First-principles data

At the LDA level, Al4TeSeS2 (space group P3m1, #156) shows a lowest zone-center optical phonon frequency (negative if imaginary) of 24.23 cm⁻¹.

According to GGA-PBE, TiSiO4 (space group Cmmm) (-0.5% biaxial strain in the (001) plane) has a length of lattice vector a of 6.263 Å, a unit cell dimension b of 6.328 Å, a c of 2.811 Å, a mass density of 4.173 g/cm3, a mean nearest-neighbor separation of 1.836 Å and a shortest Ti nearest-neighbour distance of 1.924 Å.

According to GGA-PBE, ScAlN2 (space group P3m1, #156) (cell parameters taken from GaAlN2) has a static dielectric constant κ of 10.

According to GW (G₀W₀@PBE), 2H-SnS2 (space group P-3m1) (-0.8% biaxial strain in the (0001) plane) has a calculated min. direct gap of 2.669 eV. When unstrained SnS2 (CdI2 type, P-3m1) is measured, the smallest direct gap is 2.88 eV (single crystal, forbidden direct transitions, optical absorption).

At the GLLB-SC level, Sc2InN3 (space group Immm) (remark: doubtful) shows a directional harmonic mean hole mass ⟨1/mh*⟩⁻¹ of 0.646 m_0.

According to r²SCAN, Ti3C2Al (space group P63/mmc) has a mean atomic volume of 13 A^3/atom.

According to GGA-PBEsol, fluorite-type Al2Cu (space group Fm-3m) (+3% biaxial strain in the (001) plane) has a lowest zone-center optical phonon frequency (negative if imaginary) of 243.4 cm⁻¹.

According to PET-MAD-S 1.6 (machine-learned potential), Au3CuSn4 (space group P2/m, #10) has a mean atomic volume of 22 A^3/atom.

According to HSE06@PBE, CdZnTe2 (space group R3m, #160) has a calculated min. direct gap of 1.445 eV.

According to HSE, AlBAs2 (space group R3m) has a calculated min. direct gap of 1.357 eV.

At the GGA-PBEsol level, ScInO3 (space group R32, #155) ((0001) biaxial strain, ε = +1%) shows an electron effective mass of 0.34 m_0.

According to CHGNet 0.3.0 (machine-learned potential), cubic antiperovskite Fe3ZnC ((001) biaxial strain, ε = +0.8%) has a mean atomic volume of 11 A^3/atom.